Calculated properties

crystal  case  theory  remark  result
bare TiN(100) surface  reaction [C5H7O2]* + TiCl4 → Cl* + [C5H7O2]TiCl3* at a full inhibitor layer of acetylacetone (enol) (bound by Hacac → C5H7O2* + ½ H2; 3.4 per nm²), simulation cell cross-section 1.78 nm²  optB88-vdW//r²SCAN+rVV10  not checked against measurements; in the adsorbed product the ligand only bridges to the surface; other bonds change too  reaction energy (from the separated reactants to the adsorbed products) -0.40 eV
RuO(C6H6)* → RuO* + C6H6* on Ru(0001)  -  rev-vdW-DF2  this method puts whole depositions too far uphill  reaction energy (each species adsorbed separately) -0.41 eV
Al(111) with 3.6×10¹⁴ I/cm² on its terrace  etch step *AlI2 + *I → AlI3(g) (the Al is an adatom, and takes I from the terrace), 1.10 nm^2 surface supercell  RPBE//r²SCAN+rVV10  not checked against measurements; another form of the site takes a further ligand with no barrier  reaction energy (to the separated products) -0.04 eV; reaction energy (to the adsorbed products, before desorption) -0.26 eV
Si32P4O74 model of phosphosilicate glass with one phosphorus atom per eight silicon atoms  reaction P-O + H2 → P-H + H-O of one molecule with one P-O bond, single site picked for low TS energy, d(P–O) = 1.55 Å, attacked P coordination 4 O, leaving O coordination 1 P + 1 Si, ∠P–O–Si = 147°  PBE0-D3(BJ) on r²SCAN+rVV10 geometries  the same calculation in r2SCAN+rVV10 missed its lab check on reaction energies; the glass is a bond-switching model  reaction energy (from the free gas and the empty glass, negative if favourable) 0.60 eV
bond cleavage in Si3H8* giving SiH3SiH2SiH2* + H* on Si-terminated C54-TiSi2(111) after preadsorption of 10.3 Cl atoms nm⁻²  cell cross-section 1.36 nm^2  RPBE//rev-vdW-DF2  not checked against measurements; the surface itself rearranges; the layer rearranges into a lower form than its reference; an adsorbed state may be short-lived; it may split as it lands; the layer has a lower arrangement that the search missed; may include a further rebuilding of the surface  reaction energy (each species adsorbed separately) 1.11 eV
COH* → OH* + C* on O-precovered Rh(111) (6.0 O/nm²)  cell cross-section 1.01 nm^2  optB88-vdW//rev-vdW-DF2  not checked against measurements  reaction energy (each species adsorbed separately) 1.14 eV
decomposition of surface-bound AlHCl2 to surface-bound AlHCl and chlorine adatom on Mo(110)  -  r²SCAN+rVV10//rev-vdW-DF2  this method puts whole depositions too far uphill  reaction energy (each species adsorbed separately) -0.72 eV
β-Si3N4(0001) with 6.0 OH and 6.0 NH per nm², carrying the product of O-H* + Ru(EtCp)2 → O-Ru(EtCp)* + EtCpH  reaction Ru(EtCp)* + H2 → RuH* + EtCpH, simulation cell cross-section 1.50 nm²  HSE06-D3(BJ)//r²SCAN+rVV10  not checked against measurements; the slab has a lower form  reaction energy (from the separated reactants to the adsorbed products) 0.16 eV; reaction energy (from the separated reactants to the separated products, with the surface annealed) 3.00 eV